First-principles data

LiHg3 in P63/mmc / r2SCAN meta-GGA / net magnetic moment 0.0 μB/atom